r2SCAN+rVV10 run on bcc Mo(110)/orthorhombic FeAl3Si2(110) stack finished: W_sep = 3.87 J/m², closest atomic contact across the interface = 2.47 Å, work function of Mo minus that of FeAl3Si2 = 0.255 eV
r2SCAN+rVV10 run on cubic Rb2Te(111)/hexagonal MoSe2(0001) stack finished: W_sep = 0.251 J/m², closest atomic contact across the interface = 3.61 Å, interface dipole = -1.33 eV
r2SCAN+rVV10 run on fluorite CaF2(110)/tetragonal Ba2TiSi2O8(110) stack, fit 2 finished: W_sep = 1.17 J/m², closest atomic contact across the interface = 1.99 Å, interface dipole = -1.62 eV
r2SCAN+rVV10 run on V(110) on LiTaO3(10−10) (lithium niobate structure) (remark: this method failed a lab check: a work of adhesion's change between two substrates) finished: W_sep = 2.27 J/m², work of adhesion (limited to the metal's work of cohesion) = 2.27 J/m², Young's contact angle = 103 degrees
r2SCAN+rVV10 run on orthorhombic CaTiO3(001)/orthorhombic GdAlO3(100) stack, fit 4 finished: W_sep = 3.23 J/m², closest atomic contact across the interface = 1.90 Å, interface dipole = -0.288 eV
r2SCAN+rVV10 run on Fm-3m BaSe(100) on Pnna GeAsSe(001) finished: W_sep = 0.341 J/m², closest atomic contact across the interface = 3.40 Å, interface dipole = -0.387 eV
r2SCAN+rVV10 run on CaCu5-type ThIr5(0001)/zinc-blende AlSb(100) stack, fit 3 (remark: this method failed a lab check: work of separation) finished: W_sep = 3.71 J/m²
r2SCAN+rVV10 run on cubic NaF(100)/hexagonal MgTe(10-10) stack finished: W_sep = 0.397 J/m², closest atomic contact across the interface = 1.96 Å, interface dipole = -2.93 eV
r2SCAN+rVV10 run on tetragonal TiAl(110)/cubic ZnS(110) stack (remark: this method failed a lab check: work of separation) finished: W_sep = 1.39 J/m²
r2SCAN+rVV10 run on cubic RbMnF3(100)/cubic CuI(100) stack finished: W_sep = 0.382 J/m², closest atomic contact across the interface = 2.07 Å, interface dipole = -0.675 eV
r2SCAN+rVV10 run on cubic BaF2(110)/monoclinic ScTaO4(110) stack, fit 2 finished: W_sep = 0.603 J/m², closest atomic contact across the interface = 2.12 Å, interface dipole = -2.57 eV
r2SCAN+rVV10 run on double-layer TaSe2Cl2 (remark: this method failed a lab check: work of separation) finished: work of separation W_sep = 0.231 J/m²